Calculated properties

At the DFT (PBEsol) level, Au3 In1 Sn1 (space group P2/m, No. 10) shows a mean distance from the Sn site to its 11 nearest neighbours of 3.089 Å.